Calculated properties

With DFT-r2SCAN, we obtain for Sc3Ga2Al2N7 (space group R3m) (+2.4% uniaxial strain along [11-20]) (remark: doubtful) an electron effective mass m* of 0.46 m_0.
Experimentally, unstrained ZnTe (F-43m) has an electron mass of 0.12 m_e (average weighted mass). With AM05, we obtain for hexagonal ZnTe (space group P63mc) (-1.5% biaxial strain in the (11-20) plane) an electron effective mass m* of 0.09 m_0.
Calculations on PbZn2O3 (space group Immm) with DFT-PBEsol yield an electron effective mass m* of 0.92 m_0.
Calculations on MgCd2Te3 (space group C2) (+1.5% shear strain between [100] and [010]) with HISS+SOC yield an electron effective mass m* of 0.12 m_0.
With AM05, we obtain for YAuO2 (space group P63/mmc) (-3% uniaxial strain along [11-20]) an electron effective mass m* of 0.49 m_0.
Calculations on K2TeBr4I2 (space group C2/m) (-3% biaxial strain in the (010) plane) with DFT-r2SCAN yield an electron effective mass m* of 0.53 m_0.
Calculations on CBr4 (space group C2/c) (at 8 GPa) with revTPSS yield an electron effective mass m* of 1.31 m_0.
Calculations on Rb2PbTe2 (space group Ibam) (-0.75% biaxial strain in the (001) plane) with DFT-HSE06 (remark: doubtful) yield an electron effective mass m* of 0.90 m_0.
With N12, we obtain for NaLaZr2O6 (space group Pmn21) an electron effective mass m* of 1.34 m_0.
Calculations on Ga4AlAs3Sb2 (space group Imm2) (at 2 GPa) with DFT-r2SCAN yield an electron effective mass m* of 0.07 m_0.
Experiment gives unstrained In2O3 (cubic, Ia-3) an electron mass of 0.3 m_e. Calculations on In2O3 (space group Pbcn) (+2.4% shear strain between [001] and [010]) with TPSS yield an electron effective mass m* of 0.14 m_0.
Calculations on KNaPH (space group P3m1) with r2SCAN+D3(BJ) yield an electron effective mass m* of 0.31 m_0.
With DFT-PBEsol, we obtain for zircon-type LuVO4 (+1% uniaxial strain along [110]) an electron effective mass m* of 1.10 m_0.
With DFT-HSE06, we obtain for MgSc2O4 (space group Cmce) an electron effective mass m* of 1.08 m_0.
Calculations on Pb5CdSeTe5 (space group P3m1) (-0.8% biaxial strain in the (0001) plane) with SCAN+rVV10 yield an electron effective mass m* of 0.18 m_0.
Calculations on SrPtF6 (space group Fm-3m) (+4.5% biaxial strain in the (001) plane) with DFT-HSE06 (remark: doubtful) yield an electron effective mass m* of 1.65 m_0.
With r2SCAN+D3(BJ), we obtain for AsOF (space group Cc) (+2% biaxial strain in the (100) plane) an electron effective mass m* of 0.89 m_0.
With MGGAC, we obtain for Li3LuAs2 (space group P-3m1) an electron effective mass m* of 0.35 m_0.
Calculations on K2BiSbO4 (space group C2) with DFT-HSE06 yield an electron effective mass m* of 0.59 m_0.
Calculations on C12H12S4 (space group P21/c) with HSE06+D3(BJ) yield an electron effective mass m* of 2.70 m_0.
With DFT-PBEsol, we obtain for Cs4HfO4 (space group C2/m) an electron effective mass m* of 0.69 m_0.
With TASK, we obtain for BaCaNH (space group P63mc) (+2.4% uniaxial strain along [0001]) an electron effective mass m* of 2.89 m_0.
With MS0, we obtain for C26H26Br2N2O3 (space group P-1) (remark: doubtful) an electron effective mass m* of 7.54 m_0.
Calculations on CaMg5Se6 (space group C2/m) (+1.6% biaxial strain in the (100) plane, other dimensions held) with DFT-HSE06 yield an electron effective mass m* of 0.34 m_0.
With rVV10, we obtain for C2ZnN2 (space group I-42d) (remark: doubtful: it relaxed to a cell whose proportions differ from the given one's by over 8%) an electron effective mass m* of 3.69 m_0.
Calculations on Nb2SbO7F (space group Cmmm) (+3% biaxial strain in the (001) plane) with DFT-r2SCAN yield an electron effective mass m* of 0.31 m_0.
Calculations on spinel ZnGa2O4 (space group Fd-3m) (+0.8% uniaxial strain along [001]) with vdW-DF3-opt1 yield an electron effective mass m* of 0.23 m_0.
Calculations on C5H4N2O3Te2 (space group P-1) with HSE06+D3 (remark: doubtful) yield an electron effective mass m* of 3.27 m_0.
Calculations on PtS2Cl6 (space group P-1) (at 4 GPa) with HSE06+D3(BJ) yield an electron effective mass m* of 0.67 m_0.
Calculations on CTe2 (space group Pbcn) (+0.8% biaxial strain in the (001) plane) with HSE06+D3 (remark: doubtful) yield an electron effective mass m* of 0.76 m_0.
Calculations on monoclinic Ga2S3 (space group Cc) (+1.12% shear strain between [001] and [010]) with DFT-PBEsol yield an electron effective mass m* of 0.22 m_0.
With DFT-PBEsol, we obtain for BaBi2O4 (space group Cmcm) an electron effective mass m* of 0.60 m_0.